Computed values

| Formula | System | Method | Remark | Energy relative to bulk rutile (P42/mnm) [meV per cation] | Parent-crystal energy referenced to the bulk P42/mnm rutile phase [meV per cation] |
|---|---|---|---|---|---|
| free-standing (001)-oriented anatase TiO$_2$ film (I41/amd, 2 cation layers thick) | zero adsorbate coverage | LDA on r2SCAN+rVV10 geometries | not checked against measurements; these methods wrongly put other TiO2 phases below rutile | 1126.6 | -35.8 |